DFT results

Formula, Functional, Remark, Thermodynamic energy threshold E_thr at 0 K [eV]
gas-phase dissociative ionization e⁻ + IrCp(CO)(PMe3) → Ir(CO)(PMe3) + Cp⁺ + 2 e⁻, B2GP-PLYP-D3(BJ)//ωB97X-D3(BJ), not checked against measurements, 12.45
the gas-phase ion-pair formation e⁻ + H2CS → CH2⁺ + S⁻ + e⁻, r²SCAN-D4//ωB97X-D3(BJ), not checked against measurements, 13.81